C2I4 in P21/c, at 2 GPa / HSE06+D3 / calculated E_gap 3.3 eV
Mn2CrGeS6 in R3, no. 146 / SOGGA11 / calculated E_gap 0.0 eV